Calculated properties

1. reaction Ru(cod)(CO)3* + O* → Ru(cod)(CO)2* + CO2* on Ru(0001), cod: 1,5-cyclooctadiene: harmonic transition-state theory on optB88-vdW//rev-vdW-DF2 (remark: the same calculation in rev-vdW-DF2 missed its lab check on barriers; a ligand is bound by another atom than usual; only an estimate, as no saddle converged) log10 of the forward rate constant in s⁻¹ at 200 °C, per site at unit coverages -6.3, log10 of the forward rate constant in s⁻¹ at 300 °C, per site at unit coverages -2.8, log10 of the forward rate constant in s⁻¹ at 400 °C, per site at unit coverages -0.3
2. monoclinic hafnium(IV) oxide (P2_1/c, #14), N_i–H_i center, spin magnetic moments of 0 and 1 μB in charge states 0 and -1, respectively: HISS + one-dimensional multiphonon theory with HSE06 coupling (remark: a lower electronic state was found; one charge is never the lowest (negative U); from an extrapolated curve; other routes probably dominate; such values missed their lab check badly, and real capture can be far faster) direct multiphonon-emission cross section for conduction-band electron capture at 300 K, q = 0 1e-22 cm²
3. amorphous In-Zn-O with In:Zn = 5:1, Zn atom (bonded to 4 O; 3.74 Å from the defect) at interstitial H (charge -1; as a hydroxyl; nearest metals In at 2.4 Å, In at 2.7 Å, In at 2.7 Å, In at 2.7 Å and In at 2.8 Å): HSE06 on r2SCAN geometries (remark: such values missed their lab check; a learned potential made the glass; it may ionize in a larger cell; metals trap two of the electrons, and in HSE06 such forms are almost never as stable as charge +1) C_Q (e²qQ/h) of ⁶⁷Zn -26.2 MHz
4. amorphous InGaZnO4, Zn atom (bonded to 4 O at 1.88 to 2.04 Å), defect-free, quenched sample 1: r2SCAN with semicore states (remark: such values missed their lab check; a learned potential made the glass) C_Q (e²qQ/h) of ⁶⁷Zn -20.4 MHz
5. NH3 + Cl → NH2 + HCl reaction with all species adsorbed on Al/Rh-terminated RhAl(110): rev-vdW-DF2 (remark: not checked against measurements) energy of reaction with all species adsorbed separately 1.39 eV
6. bare C54 TiSi2(001) surface, reaction [C4H7O]* + Hf(NMe2)4 → NMe2* + [C4H7O]Hf(NMe2)3* (Hf(NMe2)4 = tetrakis(dimethylamido)hafnium) at a full inhibitor layer of butanal (bound by butanal → C4H7O* + H*; 3.8 per nm²), 1.57 nm² supercell: rev-vdW-DF2//r2SCAN+rVV10 (remark: not checked against measurements; from a constrained structure, not a true saddle; the slab has a lower form) transition-state energy referenced to the reactants at infinite separation 0.86 eV, Ea from the adsorbed state 1.75 eV
7. gas-phase bond fission of SiCl(NCO) yielding Si(NCO) + Cl: r2SCAN-D4//ωB97X-D3(BJ) (remark: not checked against measurements) bond cleavage energy at 0 K 4.41 eV
8. CH3C* → CH3* + C* step on the Al-terminated (001) facet of θ-CuAl2: r2SCAN+rVV10//rev-vdW-DF2 (remark: not checked against measurements) energy of reaction with all species adsorbed separately 0.74 eV